Within r2SCAN+D3(BJ)+SOC, the (110) surface of MgTiIrGa (F-43m) (10.9 Å film) is found to have a work function Φ of 4.02 eV. orthorhombic NiPd2(001) surface (Immm, No. 71) (12.2 Å thick film) was studied in r2SCAN, where its work function Φ equals 4.48 eV. rhombohedral Mo3Ta4(0001) surface (R-3m, No. 166) (13.1 Å thick film) was studied in HSE03, where its work function Φ equals 3.73 eV. Within HSE06, tetragonal Ga2Nb2Hf(100) surface (P4/mbm, No. 127) (17.5 Å thick film) is found to have a work function Φ of 3.92 eV. Within r2SCAN, a (110) thin film of PtRhMnMg (roughly 9 Å in thickness, outermost Mg sites occupied by Cd) is found to have a work function Φ of 4.49 eV. Within optB88-vdW, tetragonal PtTi2ScN(100) surface (I4/mcm, No. 140) (5.7 Å thick film) is found to have a work function Φ of 3.04 eV. Within PBEsol, orthorhombic RuUB4(010) surface (Cmmm, No. 65) (4.7 Å thick film) is found to have a work function Φ of 3.32 eV. Within HSE06, a (001) thin film of Rb (roughly 11 Å in thickness, outermost Rb sites occupied by Cs) (remark: doubtful: this k-mesh is coarse for a metal) is found to have a work function Φ of 1.97 eV. rhombohedral AuFeSr2O6(11-20) surface (R-3, No. 148) (11.2 Å thick film) was studied in PBEsol (remark: not the ground state), where its work function Φ equals 5.73 eV. triclinic MnCa2N3(001) surface (P-1, No. 2) (11.5 Å thick film) was studied in PBEsol, where its work function Φ equals 2.94 eV. Within PBEsol, orthorhombic Pd2P(110) surface (Cmc21, No. 36) (7.9 Å thick film) (remark: doubtful: the cells may differ in a second way, such as a distortion that only some of them made, so their differences needn't come from the stated change) is found to have a work function Φ of 4.83 eV. A freestanding sheet of monoclinic SnTaZrSe6 (Cm, No. 8) (2 layers thick) was studied in TM (remark: doubtful), where its work function Φ equals 5.29 eV. Within r2SCAN, rhombohedral Ga3ZnCo4(11-20) surface (R-3m, No. 166) (10.0 Å thick film) (remark: doubtful: the cells may be in different spin or electronic states, so their differences needn't come from the stated change) is found to have a work function Φ of 4.89 eV. tetragonal AuCo2Hf2(100) surface (P4/mbm, No. 127) (10.4 Å thick film) was studied in r2SCAN, where its work function Φ equals 3.84 eV. hexagonal ZnCr4C2P(11-20) surface (P-6m2, No. 187) (5.7 Å thick film) was studied in r2SCAN (remark: doubtful), where its work function Φ equals 4.54 eV. Within PBEsol, tetragonal NiSi(101) surface (P4/mmm, No. 123) (10.1 Å thick film) is found to have a work function Φ of 4.76 eV. In experiments on NiSi (Pnma), the work function is 4.84 eV (approximate value). Within PBEsol, tetragonal W4VSi3(101) surface (I4/mcm, No. 140) (8.6 Å thick film) is found to have a work function Φ of 4.57 eV. A (100) thin film of NiCuO2 (thickness ≈ 7 Å, indices referred to the ordered cell, Ag substituted for the outermost Cu) was studied in PBEsol, where its work function Φ equals 6.08 eV. Within optPBE-vdW, the (10-10) surface of RuCoNi2 (R-3m) (6.6 Å film) is found to have a work function Φ of 4.93 eV. Within vdW-DF2, the (11-20) surface of Co3PtCu3 (R3m) (3.8 Å film) is found to have a work function Φ of 5.06 eV. Within r2SCAN+SOC, rhombohedral NbAlC2(10-10) surface (R-3m, No. 166) (9.0 Å thick film) is found to have a work function Φ of 4.46 eV. triclinic Ga2Rh4Mg5(001) surface (P-1, No. 2) (14.9 Å thick film) was studied in r2SCAN, where its work function Φ equals 4.37 eV. tetragonal Ti2PdGe2(100) surface (P4/mbm, No. 127) (12.8 Å thick film) was studied in LDA, where its work function Φ equals 3.96 eV. Within HSEsol, tetragonal AgAuZrHf(110) surface (P4mm, No. 99) (9.8 Å thick film) is found to have a work function Φ of 4.38 eV. Within HSEsol, orthorhombic PtZrGe(001) surface (Pnma, No. 62) (15.3 Å thick film) is found to have a work function Φ of 4.19 eV. hexagonal Ga3Rh2RuSc3(10-10) surface (P-62m, No. 189) (18.9 Å thick film) was studied in BEEF-vdW, where its work function Φ equals 4.03 eV. Within WC, tetragonal In3CuLa(100) surface (I4mm, No. 107) (9.0 Å thick film) is found to have a work function Φ of 3.74 eV. Within r2SCAN, rhombohedral MoTi3C4(11-20) surface (R-3m, No. 166) (7.6 Å thick film) is found to have a work function Φ of 4.00 eV. Within PBEsol, trigonal Hf3C2N(10-10) surface (P-3m1, No. 164) (5.6 Å thick film) is found to have a work function Φ of 4.28 eV. orthorhombic BiGaSr(110) surface (Pnma, No. 62) (8.4 Å thick film) was studied in rev-vdW-DF2, where its work function Φ equals 3.58 eV. monoclinic Sn3HgSbP(010) surface (P21/m, No. 11) (6.0 Å thick film) was studied in r2SCAN, where its work function Φ equals 4.35 eV. Within PBEsol, orthorhombic SnGa2ZnSr(100) surface (Imm2, No. 44) (4.5 Å thick film) is found to have a work function Φ of 3.90 eV.